trigonal WMo3Se3Te5 in P3m1, Br(Se) defect (site 2 of 3), 1 in 9 by DFT (PBEsol) (remark: doubtful: it includes the strain energy of another functional's geometry) -> substitution energy 0.79 eV
rhombohedral Rb4CdP2 in R-3m, Ge(P) defect, 1 in 8 by DFT (PBEsol) -> substitution energy 1.48 eV
2H β-CuCNS, Ga(Cu) defect, 1 in 8 by optPBE-vdW (remark: doubtful: it includes the strain energy of another functional's geometry) -> substitution energy 0.51 eV
cubic Ti3Pt in Pm-3n, Pd(Pt) defect, 1 in 8 by HSE06 hybrid DFT -> substitution energy 1.35 eV
trigonal VSi2 in P3212, Co(Si) defect, 1 in 18 by BEEF-vdW -> substitution energy 1.20 eV
Th3P4-type Pa3As4, Sb(As) defect, 1 in 16 by r2SCAN+D3(BJ) -> substitution energy 1.27 eV
monoclinic Hf2SnSSe5 in Cm, Sb(Se) defect (site 3 of 3), 1 in 30 by PET-OMAD-S+D3(BJ) (machine-learned potential) -> substitution energy 1.73 eV
monoclinic Zn2Sn2PAs3 in C2, Ge(P) defect, 1 in 4 by SCAN+rVV10 (remark: doubtful: it includes the strain energy of another functional's geometry) -> substitution energy 1.06 eV
monoclinic MgCd7Se6Te2 in C2, As(Se) defect (site 2 of 3), 1 in 18 by MACE-MPA-0 (machine-learned potential) -> substitution energy 1.33 eV
UO2F2, Se substituting for F in a sheet, 1 in 14 by HSE06 hybrid DFT (remark: doubtful: it includes the strain energy of another functional's geometry) -> substitution energy 6.02 eV
tetragonal Pt2Cu3 in P42/m, Au(Pt) defect, 1 in 12 by DFT-LDA (remark: doubtful: it includes the strain energy of another functional's geometry) -> substitution energy 0.12 eV
orthorhombic HfNbTi2O8 in Pmm2, F(O) defect (site 8 of 8), 1 in 16 by r2SCAN meta-GGA (remark: doubtful) -> substitution energy 0.07 eV
tetragonal ZrTi2Nb2N5 in I4mm, O(N) defect (next to 5 Ti and 1 Zr), 1 in 25 by DFT (PBEsol) (remark: doubtful) -> substitution energy -1.43 eV
monoclinic W2MoAl8 in C2/m, In(Al) defect (next to 7 Al and 5 W), 1 in 24 by r2SCAN meta-GGA -> substitution energy 1.32 eV
Ta3ReS6Se2 in Cm, P substituting for Se, 1 in 4 by vdW-DF-cx (remark: doubtful: it includes the strain energy of another functional's geometry) -> substitution energy 1.34 eV
Hg3Zn2Te5 in Cm, Bi substituting for Te (site 4 of 5), 1 in 15 by r2SCAN meta-GGA -> substitution energy 1.59 eV